Compound & Space group & Case & Functional & Computed VBM–CBM gap [eV] & expt. \\
\hline
ordered Zn$_2$AsI$_{0.5}$Br$_{0.5}$ & I$\bar{4}$ & (100) in-plane biaxial strain of +1.6% & HSE06 hybrid DFT & 2.11 & - \\
Ta2MnVPt4 intermetallic & Cmmm, #65 & - & PBEsol+SOC & 0.00 & - \\
Fe$_2$Co & Fd$\bar{3}$m & - & PBEsol+DMFT & 0.00 & - \\
InAl$_2$N$_3$ & P$\bar{3}$m1 & pressurized to 3 GPa & RS-DDH & 3.99 & - \\
barium nickel trioxide & No. 186 & under uniaxial strain of +1.6% in the [1-100] direction & HSE06 hybrid DFT & 3.16 & - \\
Pb$_2$CdSe$_3$ & C2/m & - & HISS & 0.97 & - \\
Cd$_3$WN$_4$ & I$\bar{4}$2m & - & optB86b-vdW & 1.01 & - \\
CdSiBi$_2$ & I$\bar{4}$2d & - & sX-LDA & 0.00 & - \\
BaMgS2O8 & R-3 & - & evGW0@r2SCAN & 9.61 & - \\
Au$_2$Ga$_2$GeO$_6$ & C2/m & pressurized to 9 GPa & DD-r2SCANH & 2.26 & - \\
La$_2$AsTe & R$\bar{3}$m & (11$\bar{2}$0) in-plane biaxial strain of +1% & HSE06 hybrid DFT & 0.00 & - \\
ordered Ge$_{0.75}$Sn$_{0.25}$O$_2$ & Pmmm & - & GLLB-SC & 3.02 & - \\
ordered Cu$_2$ZnSiSe$_{2.5}$S$_{1.5}$ & P1 & sheared by +2.25% between the [001] and [100] axes & evGW0@PBEsol & 1.80 & - \\
Ga7AlN5As3 & P3m1 & -3% biaxial strain in the (0001) plane & HSE06 hybrid DFT & 0.00 & - \\
LaCu$_4$In & Cmmm & - & DFT (PBEsol) & 0.00 & - \\
CoCuAl2 & Fm-3m & - & HSE06 hybrid DFT & 0.00 & - \\
3C-silicon carbide & - & (110) in-plane biaxial strain of +1.5% & r2SCAN meta-GGA & 1.59 & unstrained SiC (beta, F-43m): band gap 2.4 eV \\
LaYMn$_2$Rh$_2$P$_4$ & C222 & - & SCAN & 0.00 & - \\
RbBrF$_2$ & R$\bar{3}$m & (0001) in-plane biaxial strain of -0.75% & LDA (VWN) & 2.70 & - \\
WTaSi$_2$C$_4$ & P3m1 & - & HISS & 0.00 & - \\
BaSrCdSb$_2$ & Cm & - & HSE06 hybrid DFT & 1.14 & - \\
kesterite CZTSe & I$\bar{4}$ & (001) in-plane biaxial strain of +2% & DFT (PBEsol) & 0.00 & unstrained Cu2ZnSnSe4 (kesterite, I-4): band gap 1.05 eV (300 K, direct) \\
Ag$_3$Sb & Pmmn & (010) plane strained biaxially by +2.25%, remaining dimensions unchanged & HISS+SOC & 0.00 & unstrained Ag3Sb (phase not stated): band gap 0 eV (metallic, no gap) \\
Zr$_2$VWCo$_2$Si$_4$ & C222 & - & mBEEF & 0.00 & - \\